First-principles data

Compound & Space group & System & Theory & Remark & Result \\
\hline
gaseous XeF3 & - & name: xenon trifluoride & binary-encounter-Bethe (BEB) theory on G0W0 levels//ωB97X-D3(BJ) & not checked against measurements & total ionization cross section at an incident electron energy of 15 eV 0.228 Å²; total ionization cross section at an incident electron energy of 20 eV 1.63 Å²; total ionization cross section at an incident electron energy of 30 eV 4.16 Å²; total ionization cross section at an incident electron energy of 50 eV 6.77 Å²; total ionization cross section at an incident electron energy of 70 eV 7.77 Å²; total ionization cross section at an incident electron energy of 100 eV 8.11 Å² \\
bare Au(111) & - & ordered monolayer of the carboxylic acid C3H6O2 (R-COOH → RCOO* + ½ H2, R = ethyl), 3.92 molecules per nm², 2 per cell & r²SCAN+rVV10 on rev-vdW-DF2 geometries & not checked against measurements; without the herringbone reconstruction & monolayer formation energy per molecule from the uncoated substrate and the vapor (negative values favorable) 0.05 eV; bare-substrate work function 5.30 eV \\
amorphous SiO$_{2}$ slab bearing 4.1 OH per square nanometer of surface & - & band of the Si-O stretch of OH bonded to Si (mixed with the bend of OH bonded to Si; motion of the slab's own bonds; the higher in wavenumber of 2 such; one mode per cell) at the reacting site before the step O-H* + Si(nPr)(OMe)3 → O-Si(OMe)3* + C3H8, cell area 1.5 nm² & r²SCAN+rVV10 & not checked against measurements; one small patch, and a learned potential made the glass & absolute IR intensity A per cell (E-field perpendicular to the surface) 1.9 km/mol \\
hydroxyl-terminated α-Al$_{2}$O$_{3}$(0001) at a bridging OH coverage of 15.3 nm⁻² & - & In atom (bonded to 6 O, and to O of the surface) of intact adsorbed In(acac)3, coverage = 0.73/nm2 & PBEsol ΔSCF on r²SCAN+rVV10 geometries & not checked against measurements & core-level In 3d5/2 binding-energy shift (relative to In bonded to 6 O in gaseous In(acac)3) -0.38 eV \\
β-Mo$_{2}$N, clean (001) surface & - & ordered monolayer of the phosphonic acid C18H39O3P (R-PO(OH)2 → RPO3H* + ½ H2, R = octadecyl), molecular coverage 3.69 nm⁻², 2 per periodic cell & r²SCAN+rVV10 on rev-vdW-DF2 geometries & this kind of calculation missed its lab check; r2SCAN+rVV10's magnetism here may be an artefact; such changes were mostly too negative; protons moved, so the layer isn't quite the equation's product & ΔΦ -0.99 eV \\
hexagonal AlNTi$_{2}$ & P6$_{3}$/mmc & lithium diffusion via vacancies, Al-site substitutional–vacancy pair, vacancy also on the Al site & r²SCAN & - & magnetic moment of Li in the lowest-energy state 0 Bohr magnetons; relaxation volume Ω$_{rel}$ of the lowest-energy state 2.8 Å^3; shortest Li-Ti distance in the lowest-energy state 2.85 Å; shortest Li-Al distance in the lowest-energy state 2.92 Å \\
Co(CH$_{2}$CHCH$_{2}$)(CO)$_{3}$ + O → Co(CO)$_{3}$ + CH$_{2}$CHCH$_{2}$O reaction with all species adsorbed on Co(0001) & - & - & RPBE//rev-vdW-DF2 & this method puts whole depositions too far uphill; a ligand is bound by another atom than usual & reaction energy relative to isolated adsorbed species, without coadsorbate interactions 0.27 eV \\
tetragonal AlN$_{2}$Ti & I4$_{1}$/amd & palladium substituting for nitrogen, chemically ordered alloy & RPBE on r²SCAN geometries & not checked against measurements & defect formation energy of dissolved Pd, chemical potentials set by bulk Pd and N$_{2}$ 7.24 eV \\
beta-gallium oxide & C2/m & tantalum substituting for gallium, Ga site, CN = 6 (O), d$_{avg}$ = 2.00 Å, M = 0 μB (q = +2), 1 μB (q = +1) & r²SCAN + one-dimensional multiphonon theory with HSE06 coupling & one charge would lose its carrier to a band; from an extrapolated curve; other routes probably dominate; such values missed their lab check badly, and real capture can be far faster & direct NMP electron capture cross section, 300 K, charge state +2 1.3e-16 cm² \\
clean (100) surface of iron & - & recoil ejection of Fe from the surface, outermost iron atom, bonded to 9 Fe neighbors in the surface, launched outward along the normal with 5.865 eV, 0.65 nm² surface cell at 0 K, one trajectory & r²SCAN molecular dynamics & - & instantaneous E$_{k}$ of Fe in the surface-normal direction at 13.22 fs 5.20 eV; instantaneous E$_{k}$ of Fe in the surface-normal direction at 24.24 fs 4.23 eV; instantaneous E$_{k}$ of Fe in the surface-normal direction at 39.38 fs 3.00 eV; instantaneous E$_{k}$ of Fe in the surface-normal direction at 54.33 fs 2.13 eV; instantaneous E$_{k}$ of Fe in the surface-normal direction at 76.26 fs 1.34 eV; instantaneous E$_{k}$ of Fe in the surface-normal direction at 103.95 fs 0.84 eV \\
CoSi & P213 & S migration by the interstitial mechanism & PBEsol + harmonic transition-state theory on rescaled r²SCAN geometries and vibrations & not checked against measurements; the small cell strains the interstitial, raising its energy; the small cell strains the saddle, raising its energy; most of the impurity would be trapped at vacancies, so a measured diffusivity would be lower & common logarithm of the diffusion constant in m² s⁻¹ at 100 °C -13.1; common logarithm of the diffusion constant in m² s⁻¹ at 400 °C -10.6; common logarithm of the diffusion constant in m² s⁻¹ at 800 °C -9.5; apparent activation energy of the diffusion coefficient at 400 °C 0.41 eV; log₁₀[D₀/(m² s⁻¹)] at 400 °C -7.5 \\
hexagonal 2H-WSe$_{2}$ (P63/mmc) with W sites 4.17% occupied by Zr (6.7×10²⁰ dopants/cm³) & - & bulk layered host at its undoped r2SCAN+rVV10 lattice constants, regularly spaced neutral dopants, without spin-orbit effects & HSE06 on r²SCAN+rVV10 geometries & not checked against measurements; its carriers are neither clearly free nor bound; the valence band edge is ill-defined & calculated center of gravity of the in-gap impurity band relative to the valence-band maximum 0.06 eV; calculated bottom of the impurity band in the band gap, measured from the valence band maximum 0.02 eV; calculated in-gap impurity band top (VBM = 0) 0.23 eV; fractional occupation of the impurity band in the band gap 25 %; percentage zirconium character of the dopant-induced band in the gap 12 %; in-gap IB weight on the NN atoms of Zr 12 % \\
hydroxylated m-HfO$_{2}$($\bar{1}$11) with 2.3 terminal and 2.3 bridging OH groups per nm² & - & band of the symmetric Si-Cl stretch of Cl bonded to Si (mixed with the Hf-O stretch of O bonded to three Hf and Si; skeletal bend at Si bonded to two Cl, two O and Si; the lower in wavenumber of 2 such; one mode per cell) at the reacting site after the step O-H* + Si2Cl6 → O-Si(SiCl3)Cl2* + HCl (SiCl3 = trichlorosilyl), cell area 1.3 nm² & GGA-PBEsol & such values missed their lab check in r2SCAN+rVV10; the product may have lower forms & harmonic normal-mode frequency 403 1/cm \\
diamond-cubic germanium & - & carbon-vacancy complex ($\mathrm{C_{Ge}}$–$\mathrm{V_{Ge}}$), at the measured lattice, charge -2, spin 1, about Cs symmetry, nucleus: Ge with 4 Ge at 2.46 to 2.49 Å, 7.11 Å from the atom with the most spin, mean of 2 alike & PBEsol on HSE06 geometries & - & site spin magnetisation (Voronoi-cell integration) 0.034 electrons \\
TiSi & Pnma & Co on Ti's site & RPBE on r²SCAN geometries & - & atomic magnetic moment of cobalt 0.16 Bohr magnetons \\
Mo(110)-(2×1)-O (θ = 1/2, 3-fold hollow sites) & - & C atom (in C12H10Co2O6; bonded to O and Co; one of 5 alike) of reacted dicobalt hexacarbonyl tert-butylacetylene (rearranged), coverage = 0.55/nm2 & PBEsol ΔSCF on r²SCAN+rVV10 geometries & its lab check passed, but had no case like this; other products may be lower & C 1s binding energy (referenced to the Fermi level, calibrated to one measured line) 286.72 eV \\
intermediate of the gas-phase protolysis Ti(N(CH3)2)2Cl2 + N2H4 → Ti(N(CH3)2)2(NH2NH)Cl + HCl & - & 2S + 1 = 1, sole reacting bonds: old H-N, new Ti-N & r²SCAN-D4//ωB97X-D3(BJ) & not checked against measurements & enthalpy at 298 K with respect to the infinitely separated reactants -11.3 kJ/mol \\
AlSb & F-43m & interstitial O, charge -2 & r²SCAN + T-matrix & not checked against measurements; the defect's scattering is probably a little low; a charged defect's resonance can depend on the cell's size & lowest resonant phonon-scattering frequency, sharp or broad, from the scattering phase shifts 3.0 THz \\
hexagonal TaB$_{2}$ (tantalum diboride) & P6/mmm & added Ru atom, occupying a B site after displacing its B atom & r²SCAN & - & atomic magnetic moment of ruthenium 0 Bohr magnetons; relaxation volume ΔV$_{rel}$ 24.6 Å^3; nearest Ru–B separation 1.98 Å \\
amorphous Ga-Zn-O with Ga:Zn = 5:1 & - & O atom (bonded to 3 Ga; 2.81 Å from the defect) at interstitial H (charge -1; as a hydroxyl; nearest metals Ga at 2.3 Å, Ga at 2.6 Å, Ga at 2.7 Å, Zn at 3.0 Å and Ga at 3.2 Å) & HSE06 on r²SCAN geometries & such values missed their lab check; a learned potential made the glass; metals trap two of the electrons; includes a lasting rearrangement of the glass & NQCC C_Q for ¹⁷O 6.19 MHz \\
amorphous InGaZnO4 (cooled at 3 K/ps) & - & O atom (neighbours Ga at 1.86 Å (which has 4 O), Ga at 1.87 Å (5 O), In at 2.17 Å (6 O); 2.9 Å from the defect) at an O vacancy holding one H (charge +1; as H on metal; the missing O was bonded to 1 In, 1 Ga and 1 Zn; nearest metals Zn at 1.8 Å, In at 2.0 Å, Ga at 2.5 Å, Ga at 3.3 Å and In at 3.7 Å) & LAK on r²SCAN geometries & such values missed their lab check; a learned potential made the glass; the sign means little, as η is near 1 & NQCC C_Q for ¹⁷O -3.92 MHz; quadrupolar asymmetry 0.92 \\
additional O atom in a-Cu$_{50}$Ta$_{50}$ & - & in one cell, at the highest saddle of the easiest endless path, with nearby atoms Ta 1.98, Cu 2.02, Ta 2.06, Ta 2.18, Ta 2.46 Å away, without zero-point energy & PBEsol on rescaled r²SCAN geometries & not checked against measurements; the glass itself settled at a site, which makes this unsure; a most stable site has a host atom moved to another place, and a lower one may have been missed; for H in metallic glasses such barriers are mostly above the measured ones; a learned potential made the glass & diffusivity activation energy (E$_{a}$) 2.17 eV \\
hydroxyl-terminated hexagonal La$_{2}$O$_{3}$(0001) with a surface OH density of 10.0 nm⁻² & - & reaction O-AlMeCl* + H2O → O-AlCl(OH)* + CH4 (co-reactant's ligand exchange; following O-H* + AlMe2Cl → O-AlMeCl* + CH4; the grafted Al is bonded to one O and one OH of the surface), 1.20 nm² surface cell & ωB97M-V//r²SCAN+rVV10 & r2SCAN+rVV10 missed its lab check on barriers; a higher saddle may lie on the way; the barrier may be largely the molecule's release from another site; the saddle covers only a later part of the step & transition-state energy relative to the adsorbed state 1.35 eV; TS energy vs. separated reactants 0.51 eV \\
cubic RuSi (ruthenium monosilicide) & Pm$\bar{3}$m & antimony diffusion via vacancies, starting from Sb_Ru + V_Ru, lowest-energy pair with Sb moved to the Si site & RPBE on r²SCAN geometries & not checked against measurements; an upper bound; activation energies built on it missed their lab check & barrier to long-range 3D migration 2.93 eV; peak energy of the highest impurity–vacancy exchange step, measured from the most strongly bound impurity–vacancy pair 1.04 eV \\
I abstraction from adsorbed SiI$_{2}$OCH(CH$_{2}$N(CH$_{3}$)$_{2}$)(CH$_{3}$), giving SiIOCH(CH$_{2}$N(CH$_{3}$)$_{2}$)(CH$_{3}$)* and I*, on Ni/Si-terminated NiSi(010) (axes b < a < c) & - & - & r²SCAN+rVV10//rev-vdW-DF2 & not checked against measurements; the surface itself rearranges & reaction energy relative to isolated adsorbed species, without coadsorbate interactions -0.71 eV \\
the reaction RuCl2(CO)3* → RuCl2(CO)2* + CO* on Ru(0001) precovered with 7.9 O per nm² & - & 1.02 nm² cell & harmonic transition-state theory on optB88-vdW//rev-vdW-DF2 & the same calculation in rev-vdW-DF2 missed its lab check on clean surfaces' barriers; may be too fast, as any rise to the separated fragments isn't counted & log10(k$_{1}$/s⁻¹), forward step, T = 200 °C 7.0; log10(k$_{1}$/s⁻¹), forward step, T = 300 °C 8.0; log10(k$_{1}$/s⁻¹), forward step, T = 400 °C 8.7; log10 of the probability of reaction per impinging gas molecule at 300 °C, provided the layer does not block it 0.0 \\
4H-SiC & P63mc & Al on Si's site next to Al on Si's site, 4H polytype, charge 0, spin 1, on the quasi-cubic site of Si and the quasi-cubic site of Si, about Cs symmetry, nucleus: Si with 4 C at 1.86 to 1.90 Å, 3.75 Å from the atom with the most spin & DD-PBE0 on HSE06 geometries & the ground state is unsure; probably depends on the cell's size & site spin magnetisation (Voronoi-cell integration) 0.006 electrons \\
m-zirconia & - & carbon–niobium defect pair ($\mathrm{C_{O}}$–$\mathrm{Nb_{Zr}}$), charge -2, spin 1/2, on the O site with 4 Zr at a mean 2.21 Å, about C1 symmetry, nucleus: Nb with 1 C at 2.02 Å and 6 O at 2.10 to 2.33 Å, part of the defect and with the most spin & HSE & transition-metal guests' couplings missed their lab check; much of the isotropic part may be the PAW potential's error; the PAW potential put a test molecule's isotropic part far off; the orbital term is left out, and may be large & A$_{iso}$(⁹³Nb) -281 MHz \\
solid C4N4S4Si (SMILES S=C=N[Si](N=C=S)(N=C=S)N=C=S) & - & molecular crystal, space group I41/a, 8 formula units per primitive cell & PBE0-D4//rev-vdW-DF2 & the same calculation in rev-vdW-DF2 missed its lab check on differences between like compounds & electronic sublimation energy (no vibrational corrections) 122.6 kJ/mol; enthalpy change on sublimation at 298 K 118.4 kJ/mol; change in D4 dispersion energy on sublimation (static, gas minus crystal) 132.1 kJ/mol \\
tetragonal ZrSiO$_{4}$ (zirconium silicate) & I4$_{1}$/amd & nitrogen substituting for oxygen, net magnetization 1 μB (q = 0), 0 μB (q = -1) & HSE & such values missed their lab check & PL band width W(0 K) for electron capture by the 0 state 0.61 eV; full width at half maximum of the emission band at 0 K for hole capture at charge -1 0.62 eV \\
cubic indium oxide & - & nitrogen–zinc defect pair ($\mathrm{N_{O}}$–$\mathrm{Zn_{In}}$), charge +3, spin 1/2, on the In site with 6 O at a mean 2.19 Å, about C1 symmetry, nucleus: O with 1 N at 1.33 Å and 2 In at 2.29 to 2.31 Å, 1.33 Å from the atom with the most spin, mean of 2 alike & DD-PBE0 on HSE06 geometries & - & ¹⁷O Fermi contact term -16.1 MHz; ¹⁷O anisotropic hfi parameter (A∥ − a)/2 -28.3 MHz; ¹⁷O quadrupole coupling constant -11.6 MHz; site spin magnetisation (Voronoi-cell integration) 0.154 electrons \\
a-SiOₓ (x = 1.75, Si$_{40}$O$_{70}$ model) & - & reaction Si-O + HCl → Si-Cl + H-O of one molecule with one Si-O bond, at one 1.64 Å bond picked for a low product, with the attacked Si bonded to 3 O and 1 Si, and the leaving O to 2 Si at an angle of 139° to the bond, with the molecule beside it, before it reacts & r²SCAN+rVV10 & the glass is a bond-switching model & Bader charge on the attacked Si atom 2.53 e; Bader effective charge of the departing O atom -1.64 e; Bader charge on the Cl atom of the molecule -0.30 e; AIM charge on the hydrogen atom being transferred 0.32 e \\